Simulation summary

Ba3ZnP2S [No. 123] was studied in PET-MAD-S 1.6 (machine-learned potential), where its lowest optical phonon at the zone centre (negative if imaginary) equals 36.97 cm⁻¹.
PtGeO2 [No. 99] was studied in rev-vdW-DF2 (remark: doubtful), where its mean electron effective mass equals 0.39 m_e.